Computed values

Compound & Symmetry & System & Functional & Remark & Configurational energy (I4mm ordering taken as zero) [meV/atom] \\
\hline
KRb3Li4Te4 & #25 & - & DFT-r2SCAN & - & -0.269 \\
Nb4Ru4CN3 & Amm2 & - & PET-MAD-S 1.6 (machine-learned potential) & - & -1.053 \\
Rb2I3BrF2 & Amm2 & Amm2 order with 0% unlike pairs & DFT (LDA) & doubtful: it includes the strain energy of another functional's geometry & 16.76 \\